MGGAC run on MgAg2Zn (Fm-3m), Ca substituting for Mg, 1 in 8 finished: near-Fermi-level density of states (DOS, window half-width ≈ 0.4 eV) = 0.274 states/eV per atom
GGA-PBEsol run on ScPbIO6 (P312), (11-20) surface, 5.4 Å film finished: γ_surf = 0.99 J m⁻²
r²SCAN+D3(BJ) run on strontium bismuth oxide (Sr5Bi2O2) (P4/mmm), chlorine incorporated on the oxygen sublattice (Cl_O), 1/8 substitution finished: calculated largest E_g near the Fermi energy = 1.103 eV, calculated E_LUMO − E_HOMO = 0.000 eV
HSE run on Nb4AlC2As (P-6m2), neutral antisite aluminum on the arsenic sublattice (Al_As), 32 atoms/cell finished: near-Fermi-level density of states (DOS, window half-width ≈ 0.4 eV) = 0.280 states/eV per atom
HISS+SOC run on D022 WNi3 (100), film thickness 8.9 Å finished: calculated band-gap energy = 0.00 eV
HSE run on VIrGa (P-62m) finished: calculated band-gap energy = 0.00 eV
OFR2 run on Ca2Pd9Sb4 (P-3m1) (remark: doubtful: it includes the strain energy of another functional's geometry) finished: E_f = -0.55 eV/atom
PET-OMat-S (machine-learned potential) run on Au-Ag-Sn compound AuAg2Sn (I-4m2), indium incorporated on the silver sublattice (In_Ag) (site 1 of 2), 1/16 substitution finished: substitutional energy = 0.14 eV
r²SCAN run on BaSi2, (010) film, about 8 Å thick (remark: doubtful: so small a gap may close between the k-points) finished: calculated band-gap energy = 0.02 eV
HSE run on NbCoNiAl (F-43m) finished: near-Fermi-level density of states (DOS, window half-width ≈ 0.2 eV) = 0.397 states/eV per atom, spin polarisation in the vicinity of the Fermi level = -5.05 %, maximum site-projected spin moment = 1.801 μB
DFT-LDA run on Ca2Pd4SnSi3 (P-4m2), Ge substituting for Si (5-fold site), 1 in 12 finished: near-Fermi-level density of states (DOS, window half-width ≈ 0.4 eV) = 0.475 states/eV per atom
r²SCAN run on PdTeI (P4_2/mmc) finished: near-Fermi-level density of states (DOS, window half-width ≈ 0.4 eV) = 0.464 states/eV per atom
rVV10+U run on TaMo3Se4Te4 (Cm), neutral oxygen in an interstitial position (O_i), 24 atoms/cell finished: near-Fermi-level density of states (DOS, window half-width ≈ 0.4 eV) = 0.287 states/eV per atom
r²SCAN+rVV10 run on Cs4KLiFe2F12 (R-3m), manganese incorporated on the iron sublattice (Mn_Fe), 1/4 substitution finished: calculated largest E_g near the Fermi energy = 1.514 eV, calculated E_LUMO − E_HOMO = 1.260 eV
PET-OMat-S (machine-learned potential) run on manganese iron boride (MnFe7B8) (Cm) finished: volume per atom = 8.0 Å3/atom
PET-OMat-S+D3(BJ) (machine-learned potential) run on B2PSb (11-20) (R3m), film thickness 8.6 Å finished: γ_surf = 1.43 J m⁻²
GGA-PBEsol run on Al4SnSiSe2 (I-4) finished: polycrystalline longitudinal sound velocity = 5.200 km s⁻¹, transverse wave speed c_T in a polycrystalline solid = 2.824 km s⁻¹, Debye temperature derived from elastic moduli = 321.0 K
DFT-LDA run on Sn2GeSi2 (P1), Sb substituting for Sn (site 2 of 4), 1 in 12 (remark: doubtful: it includes the strain energy of another functional's geometry) finished: substitutional energy = 0.54 eV
GGA-PBEsol run on strontium copper oxide (SrCu2O3) (Pmmn) finished: E_f = -1.41 eV/atom
r²SCAN run on Ru-Pt-Pd compound RuPt14Pd (P4/mmm), neutral platinum vacancy (V_Pt) (site 1 of 5), 32 atoms/cell finished: near-Fermi-level density of states (DOS, window half-width ≈ 0.4 eV) = 1.354 states/eV per atom
HSE run on hafnium cobalt silicide (HfCoSi2) (Cmcm), (001) face, film thickness 13.6 Å finished: workfunction = 4.49 eV
HSE run on yttrium copper fluoride (YCuF6) (R-3), neutral antisite yttrium on the copper sublattice (Y_Cu), 32-atom host supercell, chemical potentials taken from the elemental phases (remark: doubtful: it includes the strain energy of another functional's geometry) finished: defect formation energy = -10.15 eV
sX-LDA run on Rb2Te5 (C2/m), (110) surface, 20.2 Å film finished: calculated smallest direct gap = 1.150 eV
DFT-LDA run on In4AlAs2Sb3 (100) (Imm2), film thickness 4.4 Å finished: EA = 3.88 eV
HSE run on AgSO4 (100) (I-4), film thickness 5.9 Å (remark: doubtful: it includes the strain energy of another functional's geometry) finished: γ_surf = 0.14 J m⁻²
HSE run on Zr-Ti-Ag compound ZrTiAg (I4mm), (110) face, film thickness 8.7 Å finished: near-Fermi-level density of states (DOS, window half-width ≈ 0.2 eV) = 1.034 states/eV per atom
rev-vdW-DF2 run on TiPt2S5Se (P3m1), antimony incorporated on the selenium sublattice (Sb_Se), 1/4 substitution finished: calculated E_LUMO − E_HOMO = 0.000 eV
rMS-RPBEl run on LaHfAu2Ga2 (Amm2), neutral Au vacancy, 24-atom cell, from the pure elements (remark: doubtful: it includes the strain energy of another functional's geometry) finished: defect formation energy = 2.44 eV
HISS run on Ba2MnB2O6 (100) (C2/m), film thickness 12.5 Å (remark: not the ground state) finished: EA = 0.62 eV
TPSS run on tantalum niobium hafnium carbide (Ta2Nb2HfC5) (C2/m) finished: near-Fermi-level density of states (DOS, window half-width ≈ 0.4 eV) = 0.287 states/eV per atom
HSEsol run on L12 ZrAl3, neutral zirconium vacancy (V_Zr), 32 atoms/cell finished: near-Fermi-level density of states (DOS, window half-width ≈ 0.4 eV) = 0.281 states/eV per atom
r²SCAN+D3(BJ) run on LaHBr2 (P63/mmc), sheet, 1 layer (remark: doubtful: two programs disagree under rev-vdW-DF2) finished: calculated smallest direct gap = 4.492 eV